Computed values

reaction Ru(hfac)2(CO)2* → Ru(CF3C(O)CC(CF3)O)(hfac)(CO)2* + H* on Ru(0001), hfac: hexafluoroacetylacetonate by rev-vdW-DF2 -> C-H bond length in the transition state (breaking bond) 1.62 Å, TS imaginary mode frequency with a frozen slab (absolute value) 985 cm^-1, Bader charge on the adsorbate in the transition state (net) -1.99 e, ZPE difference between transition state and initial state -0.19 eV